RPBE on rescaled rev-vdW-DF2 geometries predicts that N at a subsurface interstitial site of Si-terminated NbSi₂(101̄2) (N coverage 9.8 atoms/nm² (10 per cell), most weakly bound atom at its most stable site 2.15–4.3 Å below the surface, the rest staying adsorbed) (remark: the same calculation in rev-vdW-DF2 missed its lab check on pure metals; the layer reconstructs the surface, and other reconstructions may be lower) has an energy relative to adsorbed N of 1.13 eV. r2SCAN+rVV10 on rescaled rev-vdW-DF2 geometries predicts that subsurface interstitial N under the Cu(100) surface (the most weakly bound atom of an adsorbed layer of 5.1 N atoms/nm² (3 per cell), with the others left on the surface, most stable site up to 2.15 Å deep) (remark: the same calculation in rev-vdW-DF2 missed its lab check on pure metals; reference state: metastable, as a structure with two adatoms bonded lies lower) has an energy relative to adsorbed N of 0.97 eV. RPBE on rescaled rev-vdW-DF2 geometries predicts that Pt(111) with subsurface interstitial N (N coverage 10.6 atoms/nm² (5 per cell), most weakly bound atom at its most stable site 2.15–4.3 Å below the surface, the rest staying adsorbed) (remark: the same calculation in rev-vdW-DF2 missed its lab check on pure metals; reference state: metastable, as a structure with two adatoms bonded lies lower) has an energy relative to adsorbed N of -0.43 eV. RPBE on rescaled rev-vdW-DF2 geometries gives N at a subsurface interstitial site of Al-terminated Al₃Ti(110) (N coverage 10.0 atoms/nm² (7 per cell), most weakly bound atom at its most stable site 2.15–5 Å below the surface, the rest staying adsorbed) (remark: the same calculation in rev-vdW-DF2 missed its lab check on pure metals; the layer reconstructs the surface, and other reconstructions may be lower; a whole plane shifted sideways, so it may depend on the slab's size; reference state: metastable, as a structure with a displaced host atom lies over 1 eV lower) an energy relative to adsorbed N of 0.09 eV.